Computed values

Formula, Space group, System, Method, Remark, Result
monoclinic arsenic triselenide, -, "Sn on the Se site (Sn(Se)), Wyckoff position 4e, coordinated by 2 As at 2.41 Å on average", r2SCAN+rVV10 with HSE06 band edges, a charge may not be stable; such peaks were too low in GaN, photoluminescence peak energy for radiative recombination of a conduction-band electron with the defect in charge state +1 1.07 eV
wurtzite AlN, P63mc, interstitial Mn, r2SCAN with HSE06 band edges, a lower state may be missing; such peaks were too low in GaN, photoluminescence peak energy for radiative recombination of a conduction-band electron with the defect in charge state +2 2.40 eV